Calculated properties

| Compound | Symmetry | System | measured | Functional | Remark | Work function φ [eV] |
|---|---|---|---|---|---|---|
| tetragonal Sc$_{2}$GaSn$_{3}$ | No. 141 | (001) facet, 15.1 Å film | - | LDA | - | 4.39 |
| tetragonal Ir$_{3}$Ga$_{2}$Al | No. 123 | (110) facet, 8.5 Å film | - | HSE06 | - | 5.14 |
| Sc2Cu2In | P4/mbm | (101) surface, 12.3 Å film | - | r2SCAN+SOC | - | 3.35 |
| orthorhombic ZrPdSb | No. 62 | (001) facet, 11.9 Å film | - | r2SCAN | - | 3.75 |
| tetragonal V$_{5}$Cr$_{4}$Ni | No. 123 | (110) facet, 6.1 Å film | - | r2SCAN | - | 4.89 |
| tetragonal MgY$_{4}$Te$_{5}$ | No. 87 | (100) facet, 9.6 Å film | - | HSE06 | - | 3.05 |
| Hf3ZrC2N2 | R3m | (11-20) surface, 6.5 Å film | - | PBEsol | - | 3.44 |
| GaO | - | film, in (110) orientation,, about 9 Å thick, with Al for the outermost Ga | - | PBEsol | - | 4.69 |
| tetragonal Au$_{3}$Ag$_{2}$ | No. 83 | (110) facet, 18.0 Å film | - | r2SCAN | - | 4.52 |
| hexagonal Sr$_{3}$RhN$_{3}$ | No. 176 | (0001) facet, 5.3 Å film | - | PBEsol | - | 2.77 |
| IrCoCuAl | - | film, in (110) orientation,, about 8 Å thick | - | HSE06 | doubtful | 4.66 |
| monoclinic Ba$_{2}$SrTaO$_{6}$ | No. 12 | (010) facet, 9.1 Å film | - | HISS | - | 6.43 |
| cubic Pd$_{6}$Ag$_{2}$B | No. 225 | (111) facet, 18.5 Å film | - | r2SCAN | - | 4.89 |
| HgSn3SbP | P21/m | (010) surface, 6.0 Å film | - | PBEsol | - | 4.32 |
| monoclinic Fe$_{2}$Ni$_{5}$ | No. 12 | (100) facet, 5.0 Å film | - | PBEsol | - | 4.83 |
| YZn$_{3}$ | - | film, in (001) orientation,, about 10 Å thick | - | optB88-vdW | - | 3.54 |
| tetragonal CaRhSi | No. 129 | (100) facet, 14.3 Å film | - | PBEsol | - | 3.53 |
| Hf4InC2As | P-6m2 | (11-20) surface, 5.0 Å film | - | PBEsol | - | 3.83 |
| CaRuCuSi$_{2}$ | - | film, in (100) orientation,, about 8 Å thick | - | r2SCAN | - | 3.96 |
| TaWS3Se | - | neutral S vacancy (site 1 of 3) in a sheet, 36-atom cell | - | HSE06 | - | 5.78 |
| rhombohedral Hf$_{2}$ZrN$_{2}$ | No. 160 | (11$\bar{2}$0) facet, 11.2 Å film | - | HSE06 | - | 3.41 |
| monoclinic TaMoSe$_{3}$Te | No. 8 | free-standing 2D crystal, 2 layers | - | r2SCAN+rVV10 | doubtful | 5.24 |
| Fe | - | film, in (0001) orientation,, about 8 Å thick, with Ag for the outermost Fe | - | PBEsol | - | 4.90 |
| TiMoSn | I4/mmm | (110) surface, 4.4 Å film | - | HSE06 | - | 4.12 |
| tetragonal RuIrCu | No. 129 | (001) facet, 10.8 Å film | - | PBEsol | - | 5.32 |
| orthorhombic BaSrAl$_{2}$ | No. 63 | (110) facet, 8.8 Å film | - | r2SCAN | - | 2.68 |
| BaAuGe | - | film, in (11$\bar{2}$0) orientation,, about 9 Å thick (on the ordered crystal's own axes), with Ca for the outermost Ba | - | HSE06 | - | 3.88 |
| tetragonal Y$_{2}$Sc$_{2}$CSb$_{2}$ | No. 139 | (100) facet, 8.9 Å film | - | HSE06 | - | 3.38 |
| monoclinic Au$_{2}$Ag$_{7}$Ga$_{2}$ | No. 12 | (010) facet, 12.0 Å film | - | BEEF-vdW | - | 4.63 |
| hexagonal Co | No. 191 | (11$\bar{2}$0) facet, 9.7 Å film | Co (phase not stated): work function = 5 eV (typical literature value) | r2SCAN | - | 4.91 |
| Ta3Mo2 | I4/mmm | (110) surface, 6.8 Å film | - | r2SCAN+SOC | - | 4.72 |
| orthorhombic Nb$_{2}$Co$_{3}$Ag | No. 40 | (010) facet, 12.4 Å film | - | PBEsol | - | 4.09 |